Simulation summary

We ran r²SCAN on tetragonal Ba4Se3Te (space group I4/mmm) and found that its atomic volume is 38.6 Å³ per atom.
We ran BLYP on the (111) facet of cubic intermetallic NiCd3 (space group Pm-3m) (9.5 Å film) (remark: doubtful) and found that its D(E) averaged from about 0.2 eV below to about 0.2 eV above EF is 0.616 states/eV per atom.
When a neutral oxygen monovacancy (next to 1 Rh and 2 Ta) in monoclinic rhodium tantalum oxide (RhTaO4) (space group P2/c) (48-atom cell, from the pure elements) is calculated with MACE-MPA-0 (machine-learned potential), the formation enthalpy is 3.80 eV.
We ran GGA-PBEsol on scandium incorporated on the plutonium sublattice in tetragonal plutonium ruthenium silicide (PuRu2Si2) (space group I4/mmm) (1 in 5) and found that its substitution energy E_sub is -0.19 eV.
When an atomically thin sheet of orthorhombic SnZrS3Se (space group Pmn21) (2 layers) is calculated with r2SCAN+D3(BJ)-ATM, the energy of cleavage is 0.24 J/m².
When tetragonal intermetallic Ti4CuZn (space group P4/mmm) is calculated with MACE-MPA-0 (machine-learned potential), the atomic volume is 15.8 Å³ per atom.
We ran r²SCAN on orthorhombic PdGeSe (space group Pca21) and found that its atomic volume is 18.7 Å³ per atom.
When the (010) surface of Ni3Cu (space group C2/m) (3.7 Å film) is calculated with GGA-PBEsol, the D(E) averaged from about 0.2 eV below to about 0.2 eV above EF is 1.400 states/eV per atom, the spin polarisation near the Fermi level is -70.32 % and the highest spin magnetic moment among all atomic sites is 0.742 μ_B.
When gold incorporated on the copper sublattice (next to 2 Ag, 6 Cu and 4 Pd) in tetragonal intermetallic Pd2AgCu5 (space group I4/mmm) (1 in 20) is calculated with r²SCAN, the substitution energy E_sub is 0.03 eV.
When Ga substituting for Ge in Cr3Ge (space group Pm-3n) (1 in 8) is calculated with HSE (remark: doubtful: it includes the strain energy of another functional's geometry), the substitution energy E_sub is 0.40 eV.
When a neutral Li interstitial in In2Ga6N7Sb (space group Pm) (32-atom cell) is calculated with HSE, the D(E) averaged from about 0.4 eV below to about 0.4 eV above EF is 0.082 states/eV per atom.
We ran DFT-LDA on Ag4Cu4Ti2SeS7 (space group Cm) (far pair) (remark: doubtful: it includes the strain energy of another functional's geometry) and found that its pair interaction energy E_int (negative values indicate attraction) is -0.007 eV.
We ran HSE on a neutral aluminum monovacancy (next to 1 As and 3 P) in trigonal AlGa2P2As (space group P3m1) (36-atom cell, from the pure elements) (remark: doubtful: it includes the strain energy of another functional's geometry) and found that its formation enthalpy is 5.55 eV.
When carbon incorporated on the nitrogen sublattice (next to 1 Zr) in tetragonal barium zirconium titanium nitride (Ba2ZrTiN4) (space group P4mm) (1 in 16) is calculated with mBEEF (remark: doubtful), the total spin magnetic moment of the cell is 1 μ_B.
When a film, in (10-10) orientation, of yttrium niobium boride (YNb2B6) (about 14 Å thick ({11-20} on the underlying hexagonal axes), with Cr for the outermost Nb) is calculated with GGA-PBEsol, the D(E) averaged from about 0.2 eV below to about 0.2 eV above EF is 0.372 states/eV per atom, the spin polarisation near the Fermi level is -6.86 % and the highest spin magnetic moment among all atomic sites is 1.571 μ_B.
We ran SOGGA on monoclinic tantalum titanium phosphide (TaTi3P4) (space group C2) (remark: doubtful: it includes the strain energy of another functional's geometry) and found that its energy relative to the composition-weighted average of TiP and TaP in their I41md forms is 4.688 meV/atom.
When the (001) facet of cubic cadmium oxide (CdO) (space group Fm-3m) (7.1 Å film) is calculated with PBEsol+SOC, the D(E) averaged from about 0.2 eV below to about 0.2 eV above EF is 0.165 states/eV per atom.
We ran r²SCAN on tetragonal intermetallic YScRuAg (space group P4mm) (remark: doubtful) and found that its avg. Fermi velocity vF is 4.714 10⁵ m/s.
We ran MACE-MPA-0 (machine-learned potential) on orthorhombic indium gold antimonide (InAu2Sb) (space group Pmmn) and found that its min. optical phonon freq. at Γ (imag. as negative) is 26.96 cm⁻¹.
We ran HISS on a neutral Se vacancy (site 1 of 5) in Sn3Ge2Se10 (space group P-3m1) (45-atom cell) and found that its D(E) averaged from about 0.4 eV below to about 0.4 eV above EF is 0.236 states/eV per atom.
When the (100) facet of tetragonal intermetallic BaZn3Ga (space group I4mm) (9.0 Å film) is calculated with BEEF-vdW (remark: doubtful: it includes the strain energy of another functional's geometry), the specific surface energy is 0.67 J/m².
As measured, ZnSiO3 (phase not stated) has a formation enthalpy of -1260 kJ/mol (298 K). We ran HSE on rhombohedral ZnSiO3 (space group R3m) and found that its formation enthalpy is -2.07 eV/atom.
When the (100) facet of tetragonal intermetallic YAu2Al2 (space group I4/mmm) (10.2 Å film) is calculated with HSE (remark: doubtful: it includes the strain energy of another functional's geometry), the specific surface energy is 1.37 J/m².
When trigonal palladium gold selenide (Pd2AuSe3) (space group P-3m1) is calculated with GGA-PBEsol, the D(E) averaged from about 0.4 eV below to about 0.4 eV above EF is 0.369 states/eV per atom.